Within HSEsol, the (311) facet of IrPt₃ [Pm3̄m, no. 221] (11.7 Å thick layer) is found to have a computed bandgap energy of 0.00 eV.
Within PET-OMAD-S (machine-learned potential), LaPt₂PdSi₂ [P3̄m1, no. 164] is found to have a bulk modulus K of 142 GPa.